Calculations on BeGeP2 [I-42d] with evGW0 from r2SCAN yield a lowest direct quasiparticle bandgap at the evGW₀ level of 2.17 eV. Calculations on GeOsS [Pmn2$_{1}$, #31] with DD-r2SCANH with spin-orbit coupling yield a computed band gap of 1.10 eV. With the study of a defect (r2SCAN+rVV10, along one configuration coordinate), we obtain for a Si-on-P substitution (Si$_\text{P}$) in InAl$_{2}$AsP$_{2}$ [Cmc2$_{1}$, #36] an acceptor-related photoluminescence bandwidth (room temperature) of 0.24 eV and a total Huang-Rhys (HR) factor of the defect centre of 4.0. With DFT-r2SCAN, we obtain for MgTi$_{2}$B$_{6}$ [P6/mmm, #191] a mean atomic volume of 8.9 Å³/atom. With DFT-r2SCAN, we obtain for FeCo$_{2}$Pd$_{3}$ [Cmmm, #65] a modulus of rigidity (G) of 75 GPa and a Young's modulus E of 197 GPa. With r2SCAN+U, we obtain for LiMoO$_{2}$ [R-3m, #166] a modulus of rigidity (G) of 37 GPa and a Young's modulus E of 98 GPa. Calculations on Nb$_{10}$O$_{23}$ [P-1, #2] with DFT-r2SCAN (remark: the magnetic order is undecided) yield a largest local moment of 0.11 μ_B, a saturation magnetization of 0.02 T, a magnitude of the spin polarization at the Fermi level of 36 % and an energy gain of the FM state over the most stable alternative spin configuration of 2 meV per magnetic atom. Calculations on KCuTiS$_{3}$ [Cmcm, #63] with DFT-r2SCAN yield a mean atomic volume of 20.1 Å³/atom.